Computed values

orthorhombic O₉SnSr₃Ti₂ (space group Cmmm, #65), (001) in-plane biaxial strain of +2.4% by PBEsol -> calculated smallest direct gap 2.543 eV
monoclinic Al₂Ga₄InN₈Y (space group Pm, #6), uniaxial ε_[100] = +2.4%, ε⊥ = 0 by PBE0@PBE -> calculated smallest direct gap 3.156 eV
monoclinic HNaO, uniaxial ε_[100] = -3%, ε⊥ = 0 by HSE06@PBE -> calculated smallest direct gap 4.709 eV
orthorhombic Cl₂CsCu (space group Cmcm, #63) by PBE -> calculated smallest direct gap 1.871 eV